DFT results

We ran LAK with a full core hole on r²SCAN geometries on an O atom (neighbours Zn at 1.97 Å (which has 4 O), In at 2.06 Å (4 O), Zn at 2.13 Å (4 O), In at 2.28 Å (6 O)) in amorphous In-Zn oxide (In:Zn = 1:2) (defect-free, quenched sample 5, 1 eV broadening, energy scale calibrated to ZnO's measured peak) (remark: such values missed their lab check; a learned potential made the glass) and found that its oxygen K-edge photoabsorption onset (defined by σ reaching 0.25 Mb) is 531.02 eV, its centre of gravity of the oxygen K-edge X-ray absorption spectrum over 528–548 eV is 538.05 eV, its energy of the 1st of 3 peaks in the oxygen K-edge X-ray absorption spectrum is 533.8 eV, its photon energy of O K-edge absorption peak 2 of 3 is 536.4 eV and its position of the 3rd of 3 oxygen K-edge X-ray absorption peaks is 540.9 eV.